Computed values

Calculations on Ni₃NaO₆ [C2/m] with DFT (r2SCAN) yield a bulk modulus of 76 GPa.
With DFT-PBEsol, we obtain for CuErGe [P6₃mc] a bulk modulus of 105 GPa.
Calculations on LiGe₂As₃ [Cc] with r2SCAN+rVV10 yield a bulk modulus of 52 GPa.
With DFT-PBEsol, we obtain for Ti₃GeN₂ [P6₃/mmc] a bulk modulus of 212 GPa.
Calculations on GaZr₁₅Si₁₆ [C2] with DFT (LDA) yield a bulk modulus of 149 GPa.
Calculations on SnPtMg₂ [P6₃/mmc] with DFT (r2SCAN) yield a bulk modulus of 94 GPa.
Calculations on VNiBiO₅ [P-1] with r2SCAN+U yield a bulk modulus of 68 GPa.
Calculations on Pu2Ga [P63/mmc] with DFT (r2SCAN) yield a bulk modulus of 57 GPa.
With DFT (r2SCAN), we obtain for Rh₂Sr₂Sb [C2/c] a bulk modulus of 69 GPa.
With DFT (r2SCAN), we obtain for OsO₂ [P4₂/mnm] a bulk modulus of 311 GPa.
With DFT (r2SCAN), we obtain for Al₁₁ZnTi₄ [P4mm] a bulk modulus of 115 GPa.
Calculations on CuInTeS [Cc] with r2SCAN+rVV10 yield a bulk modulus of 63 GPa.
Calculations on FeHf₂Ge₂ [C2/m] with DFT (r2SCAN) yield a bulk modulus of 146 GPa.
Calculations on ZnDyCsSe₃ [Cmcm] with r2SCAN+rVV10 yield a bulk modulus of 30 GPa.
Calculations on Ga₈In₇CuSb₁₆ [I-42m] with r2SCAN+rVV10 yield a bulk modulus of 51 GPa.
Calculations on HfGeTe [P4/nmm] with DFT-PBEsol yield a bulk modulus of 104 GPa.